Within DFT-PBEsol, orthorhombic CsBeF$_3$ (space group P2$_1$2$_1$2$_1$) is found to have a B$_0$ of 16 GPa.